DFT results

Lu2RuFeSi2 (space group P-4m2) by PET-OMat-S (machine-learned potential) → lowest optical phonon at the zone centre (negative if imaginary) 89.55 cm⁻¹
Au1 Co1 La1 Nb1 (space group Amm2, #38) by PET-OMat-S (machine-learned potential) → lowest optical phonon at the zone centre (negative if imaginary) 69.36 cm⁻¹
Co2 Nb3 Ni1 Ru6 (space group Pmm2, #25) by PET-OMat-S (machine-learned potential) → lowest optical phonon at the zone centre (negative if imaginary) 96.62 cm⁻¹
La3 N3 O4 Si2 (space group I-4m2, #119) by PET-OMAD-S (machine-learned potential) → lowest optical phonon at the zone centre (negative if imaginary) 42.34 cm⁻¹
Hf5CAs4 (space group R-3m) by MACE-MPA-0 (machine-learned potential) → lowest optical phonon at the zone centre (negative if imaginary) 49.87 cm⁻¹
CuPt-ordered GaAlAs2 by DFT (LDA) → lowest optical phonon at the zone centre (negative if imaginary) 65.07 cm⁻¹
B1 N1, free-standing 2D crystal, ε_biax = +3% in plane by DFT (LDA) → lowest optical phonon at the zone centre (negative if imaginary) 832.9 cm⁻¹
Al2 S1 Se1 (space group Pmn21, #31), +1% axial strain along [001] at fixed cross-section by DFT (PBE) → lowest optical phonon at the zone centre (negative if imaginary) 63.30 cm⁻¹, mean electronic relative permittivity 6.206